When interstitial Mo in rhombohedral Bi2Se3 [R-3m] is calculated with DFT-HSE06 (remark: this charge state isn't settled), the nearest-neighbour distance d_NN of Mo (neighbour: Se), charge +3 is 2.64 Å.